DFT results

PBEsol ΔSCF on r2SCAN geometries gives a vacancy of In in InGaZnO4 (space group P2/m) (Ga and Zn ordered in rows, charge -3, on the In site with 6 O at 2.15 to 2.21 Å, atom: In with 6 O at 2.06 to 2.32 Å, 3.2 Å from the defect) (remark: such values missed their lab check, which had only other elements) a core-level In 3d binding-energy shift (relative to the same site in the perfect crystal) of -1.15 eV and a core-level In 3d binding-energy shift (relative to the mean over In's sites in the perfect crystal) of -1.17 eV.